DFT results

At the PET-OMat-S (machine-learned potential) level, AgCo<sub>2</sub>Al<sub>3</sub> (#123) shows a bulk modulus B<sub>0</sub> of 129 GPa.